DFT results

| compound | space group | method | calculated band gap [eV] |
|---|---|---|---|
| La6RuPt3 | No. 14 | DFT (r2SCAN) | 0.00 |
| Cu2AlS3 | No. 44 | DFT (r2SCAN) | 0.00 |
| Mn2Cr3O12 | No. 14 | r2SCAN+U | 1.15 |
| K2ReBr6 | C2/m | hybrid DFT (HSE06) | 2.65 |
| Li2OsO4 | No. 2 | DFT (r2SCAN) | 0.71 |
| La4SeS5 | No. 71 | hybrid DFT (HSE06) | 1.52 |
| AlIrCl6 | No. 5 | hybrid DFT (HSE06) | 3.75 |
| ScHfCoRh | No. 216 | DFT (r2SCAN) | 0.00 |